Hf8N5 in P-4m2, +2.4% uniaxial strain along [001] by r²SCAN → calculated band gap 0.00 eV
TaNb2C3 in Immm by LDA (remark: without LO-TO splitting) → highest-frequency Γ mode without LO–TO splitting 652 cm^-1